DFT results

## bare TiN(100) surface, ordered monolayer of the sulfonic acid C18H38O3S (R-SO3H → RSO3* + ½ H2, R = octadecyl), molecular coverage 3.2 nm⁻², 2 per periodic cell
r²SCAN+rVV10 on rev-vdW-DF2 geometries results
remark: not checked against measurements
per-molecule reaction energy ΔEr (from the uncoated surface and gaseous reactant, ΔEr < 0 favorable): -4.41 eV
work function of the bare surface: 2.79 eV

## BF3 adsorbed at the a-HfO2 surface with an F density of 6.7 per nm², molecularly adsorbed at 0.84 per nm²
ωB97M-V//r²SCAN+rVV10 results
remark: not checked against measurements; one small patch, and a learned potential made the glass; the surface is metastable, as it has a lower form
adsorbate binding energy Eb (more negative = stronger binding): -1.64 eV

## wurtzite AlN, O substituting for N paired with Ti substituting for Al, most stable geometry for each charge state
r2SCAN meta-GGA results
remark: not checked against measurements
algebraically smallest eigenvalue of Pij, the elastic dipole tensor, in the +1 charge state with EF at the valence-band edge (positive if the crystal expands): 3.0 eV
intermediate principal value of the elastic dipole tensor (positive = expansive) for charge state +1, Fermi level at the VBM: 4.2 eV
highest principal component of the elastic dipole tensor, P_max (charge state +1, Fermi level at the valence band maximum, positive for expansion of the host): 6.5 eV

## δ-ZnCl2(100) surface, reaction ZnI* + Cl* → Zn vacancy + ZnClI(g) at a top Zn atom (originally bonded to 4 Cl), A = 1.82 nm² per surface cell
ωB97M-V//r²SCAN+rVV10 results
remark: not checked against measurements
energy required for desorption of the etch product: 2.51 eV

## Pt impurity at the bcc-Mo Σ13(510)[001] STGB, solute at the most compressed Mo site of the GB, 1 atom per 0.76 nm²
r2SCAN meta-GGA results
remark: this method missed its lab check
E_seg vs. substitutional solute in bulk Mo (E_seg < 0: segregation favored): -0.45 eV

## amorphous In-Zn oxide (In:Zn = 5:1), Zn atom (bonded to 4 O; 3.56 Å from the defect) at an O vacancy (charge +2; the missing O was bonded to 4 In; nearest metals In at 1.8 Å, In at 2.4 Å, In at 2.9 Å, In at 3.0 Å and Zn at 3.2 Å)
r2SCAN meta-GGA results
remark: such values missed their lab check; a learned potential made the glass
⁶⁷Zn NQCC (C_Q): 12.7 MHz
EFG asymmetry parameter η: 0.81

## cuprite Cu2O, Zn substituting for Cu paired with a Cu vacancy defect, most stable geometry for each charge state
r2SCAN meta-GGA results
remark: not checked against measurements
lowest principal value of the force dipole tensor at defect charge q = 0 (positive when it dilates the crystal): -18.6 eV
middle principal value of the elastic dipole tensor Pij at q = 0 (positive = expands the crystal): -14.6 eV
largest principal value of the elastic dipole tensor in charge state 0 (positive for lattice expansion): -14.2 eV

## α-cristobalite SiO2(101) with 4.9 Q3 silanols per nm², etch step (*O)SiF3 + HF(g) + H2O(g) → *OH + H2O(g) + SiF4(g) (HF breaking the last Si-O back bond, with H2O as the proton's relay; once the site has reacted with 2 HF), A = 1.63 nm² per surface cell
transition-state theory on r²SCAN+rVV10 results
remark: this method missed its lab check on barriers; the products lie above the transition state
log10 of the unimolecular rate constant in s⁻¹ at 25 °C, intermediate to transition state: -0.8
log10 of the unimolecular rate constant in s⁻¹ at 250 °C, intermediate to transition state: 5.0
log10 of the unimolecular rate constant in s⁻¹ at 600 °C, intermediate to transition state: 8.1

## additional S atom in a-Ta4N5, in one cell, at the highest saddle of the easiest endless path, with nearby atoms N 1.96, Ta 2.40, Ta 2.46, Ta 2.47, Ta 2.76 Å away, without zero-point energy
RPBE on rescaled r²SCAN geometries results
remark: not checked against measurements; for H in metallic glasses such barriers are mostly above the measured ones; a learned potential made the glass
activation energy of permeability (per atom, from triplet-state S2 gas): 2.62 eV

## beta-Ga2O3 (space group C2/m), N on O's site next to a vacancy of Ga, on the Ga site with 4 O neighbours at a mean 1.84 Å and the O site with 3 Ga neighbours at a mean 1.87 Å, net spin 0 μB at charge +2 and 1 μB at charge +1
HISS + one-dimensional multiphonon theory with HSE06 coupling results
remark: one charge is never the lowest (negative U); the same atoms are lower as another defect; it has rearranged away from the named sites; the host also self-traps holes; the repulsion is overstated; depends on where the coupling is taken; such values missed their lab check badly, and real capture can be far faster
hole trapping cross-section at 300 K, direct multiphonon mechanism, trap charge +1 before capture: 1.2e-23 cm²

## bilayer with PtSe2 below and PtSSe above, AbC AcB stacking, PtSSe layered S-Pt-Se from the bottom, stacking sequence read from the bottom up, capital letters denote anions, lattice-matched by strain
DFT-LDA results
remark: not checked against measurements
interlayer distance between facing atomic planes: 2.615 angstrom
electrostatic potential difference (vacuum above minus vacuum below): 534.1 mV
interlayer shear phonon frequency with the layers treated as rigid: 19.6 cm-1
rigid-layer breathing mode frequency: 32.3 cm-1

## a Ge dangling bond (backed by three O) near the interface of GeO2 on Ge(110), 2.0 Å into the amorphous GeO2 from interface 2, total charge 0, reaction: Ge• + H2 → Ge-H + H
HSE06 + transition-state theory with a kT/h prefactor results
remark: one path at one site in one model; not checked against measurements
log10 of the ZPE-corrected forward rate constant in s⁻¹ at 125 °C: -0.7
log10 of the ZPE-corrected forward rate constant in s⁻¹ at 400 °C: 5.1